clean (110) facet of Mo, reaction Ta(NMe2)5 → TaC8H23N4* + C2H6N* + H* (in which further bonds part too; Ta(NMe2)5 = pentakis(dimethylamido)tantalum), 1.12 nm² surface unit cell by r2SCAN+rVV10 (remark: other bonds change too) → net Bader charge of the reacting Mo atom at the TS 0.25 e, net Bader charge of the reacting C atom at the TS 0.24 e, net Bader charge of the reacting H atom at the TS -0.21 e
α-cristobalite SiO2(101) with 4.9 single silanols per nm², O atom (in C2H6AlO3; bonded to O and C; accepting an H bond from O) of the adsorbed product of the step O-AlMe2* + O3 → O-AlMe(CH2-OOOH)* (earlier: AlMe3 monomer binds at O-H and loses Me as CH4), coverage 0.61 per nm² by r2SCAN+rVV10 (remark: the product may have lower forms) → O–O bond length 1.43 angstrom, d_O-C 1.46 angstrom, H···A hydrogen-bond length (accepted from O) 1.88 angstrom, height h above the top non-H atom of the adsorbate-free slab 2.1 angstrom
4H-SiC(0001) with each outermost Si capped by one OH, N atom (in C8H25HfN4; bonded to 2 C and Hf; accepting an H bond from O; one of 2 alike) of reacted Hf(NMe2)4 (turned into C8H25HfN4 (with H from the slab, on O)), surface concentration Γ = 1.02 nm⁻² by r2SCAN ΔSCF on r2SCAN+rVV10 geometries (remark: its lab check passed, but had no case like this; an idealized termination; other products may be lower) → N 1s core ionization energy (relative to the vacuum level of the surface with no adsorbate, calibrated using one experimental peak) 402.77 eV
reaction CH₂OH(a) → CHOH(a) + H(a) on Al-terminated γ-TiAl(110) by harmonic transition-state theory on r2SCAN+rVV10//rev-vdW-DF2 (remark: the same calculation in rev-vdW-DF2 missed its lab check on barriers; the slab's lower magnetic state isn't used) → log₁₀ of the forward rate constant kf (s⁻¹) at 200 °C 4.6, log₁₀ of the forward rate constant kf (s⁻¹) at 300 °C 6.0, log₁₀ of the forward rate constant kf (s⁻¹) at 400 °C 7.1, log10 of the reverse rate coefficient in s⁻¹ per surface site at 300 °C, for unit coverages of the reacting species 3.9
amorphous MoO₃ with 4.1 OH/nm² (model of the native oxide on Mo), reaction [C2H3O2]* + Hf(NMe2)4 → NMe2* + [C2H3O2]Hf(NMe2)3* (Hf(NMe2)4 = tetrakis(dimethylamido)hafnium) at a full inhibitor layer of acetic acid (bound by AcOH + OH* → C2H3O2* + H2O; 4.1 per nm²), 1.46 nm² supercell, gas pressure 10 Pa by transition-state theory on HSE06-D3(BJ)//r2SCAN+rVV10 (remark: not checked against measurements; a lower path may exist; from a constrained structure, not a true saddle; one patch of a glass that a learned potential made; the reference layer relaxed to a lower form; with estimated vibrations) → base-10 logarithm of the reverse rate coefficient in s⁻¹ at 250 °C 11.8
L12 Cu₃Au by r2SCAN + spin-orbit coupling + Boltzmann transport (remark: the same calculation in r2SCAN missed its lab check) → electron mean free path λ at 295 K, from the ρλ product and the phonon-limited resistivity 27.7 nm, current-weighted mean electron scattering length λ_mfp at 295 K 29.8 nm
amorphous InGaZnO4 of low density (4.75 g/cm³), Ga atom (bonded to 4 O; 3.86 Å from the defect) at an O vacancy (charge +2; the missing O was bonded to 2 In and 1 Zn; nearest metals Zn at 2.4 Å, Zn at 2.8 Å, In at 2.9 Å, Ga at 3.9 Å and Zn at 4.0 Å) by LAK on r2SCAN geometries (remark: such values missed their lab check; a learned potential made the glass; includes a lasting rearrangement of the glass) → ⁷¹Ga C_Q 23.2 MHz
alpha-alumina, W_{Al} defect by DD-RSH-CAM (remark: spin-orbit coupling matters here, and is left out; less sure for a partly filled d or f shell; a charge may not be stable; an unsure finite-size correction; the host's gap may be too wide) → (5−/4−) thermodynamic transition level above the valence band edge 9.93 eV, (5−/4−) thermodynamic transition level below the conduction band edge 0.05 eV
gallium nitride (GaN), Li_{Ga} defect by DFT-r2SCAN → net atomic charge of Li from Bader analysis, defect charge state -2 0.87 e
amorphous phase of HfO₂, reaction Hf-O + H2 → Hf-H + H-O of one molecule with one Hf-O bond, one bond chosen for a low-lying TS, d(Hf–O) = 2.35 Å, ∠Hf–O–Hf = 101° and 139° from this bond, 6 O on the attacked Hf, 3 Hf on the leaving O by r2SCAN+rVV10 (remark: this method missed its lab check on reaction energies; a learned potential made the glass; other bonds change too; the search is unsure in glasses with a metal) → change in Gibbs free energy on reaction at 1 bar per gaseous species and 25 °C 0.96 eV, change in Gibbs free energy on reaction at 1 bar per gaseous species and 400 °C 1.47 eV, change in Gibbs free energy on reaction at 1 bar per gaseous species and 900 °C 2.17 eV
*CH₂CHCHCO → *CHCHCHCO + *H over Ru(0001) by rev-vdW-DF2 (remark: this method missed its lab check) → reaction barrier measured from the adsorbed reactant 0.39 eV, apparent activation energy relative to the gas-phase reactant -2.95 eV
the reaction cyclo[C(C)CHCHCHCH]* + O* → cyclo[C(C)CCHCHCH]* + OH* on Rh(211) by r2SCAN+rVV10//rev-vdW-DF2 (remark: the same calculation in rev-vdW-DF2 missed its lab check; the slab's lower magnetic state isn't used) → activation barrier from reactants adsorbed at infinite separation 1.37 eV
monoclinic zirconia, Sb_{Zr} defect, charge state +1 by DFT-r2SCAN → dNN(Sb–O) 1.96 angstrom, Sb–O stretching force constant for the nearest O atom 12.0 eV/Å², d(Sb–O) for the 2nd closest O atom 1.98 angstrom, Sb–O stretching force constant for the 2nd nearest O atom 10.5 eV/Å², 3rd to 5th shortest Sb–O interatomic distance 2.03 angstrom, Sb–O bond-stretching force constant k (3rd–5th closest O atoms) 7.6 eV/Å²
Si(111) covered by 1 ML H (one per top Si atom), etch step (*Si)SiF3 + F(g) → *Si• + SiF4(g) (F• breaking the last Si-Si back bond; once the site has reacted with 2 HF), surface unit cell of 1.15 nm² by HSE06-D3(BJ)//r2SCAN+rVV10 (remark: not checked against measurements; its electronic state is in doubt) → reaction energy before product desorption, relative to the separated reactants -4.61 eV, E_des(product) 0.23 eV
gas-phase ion-pair process e⁻ + As(SH)₃ → As(SH)₂⁺ + SH⁻ + e⁻ by ωB97M-V//ωB97X-D3(BJ) (remark: not checked against measurements) → 0 K thermochemical limit for the reaction 7.58 eV
clean (111) facet of Cu, reaction Mo(MeCp)(CO)2(NO) → C8H6MoNO3* + H* (by C-H scission; Mo(MeCp)(CO)2(NO) = dicarbonyl(methylcyclopentadienyl)(nitrosyl)molybdenum), 0.88 nm² supercell, gas pressure 10 Pa by transition-state theory on rev-vdW-DF2//r2SCAN+rVV10 (remark: this method missed its lab check on sticking probabilities; a lower path may exist; assumes that the H is carried off; with estimated vibrations) → log10(net TOF / s⁻¹) at 150 °C, without competing reactions -11.1, log10(net TOF / s⁻¹) at 250 °C, without competing reactions -9.4, log10(net TOF / s⁻¹) at 350 °C, without competing reactions -8.1, log10(net TOF / s⁻¹) at 450 °C, without competing reactions -7.2